1. monoclinic Fe2NCl (C2): PBEsol Fe-site bond length averaged over the 2 nearest neighbours 1.810 Å